First-principles data

1. TaW$_{2}$Ir (#129): r2SCAN heat of formation -0.2 eV atom⁻¹
2. KSn30MoSe32 (P1): r2SCAN+rVV10 calculated bandgap 0.8 eV